At the r2SCAN+rVV10 level, ZnSnSbP (Cc) shows a G of 34 GPa and a Young modulus of 87 GPa. According to HSE06, as a correction to r2SCAN+rVV10, the (11-1) surface of Mg2Sn2AsP3 (C2) (against: TiO2) (remark: about 0.7 eV less on a face of like energy) has an E_vac − E_VBM (HSE06) of 5.74 eV and an electron affinity χ calculated with HSE06 of 3.82 eV.